trigonal Be10O7N2 (P3m1), temperature: 300, grain: 20 by DFT (PBEsol) -> lattice thermal conductivity along c at 300 K by the Boltzmann equation in PBEsol 70.27 W/(m K)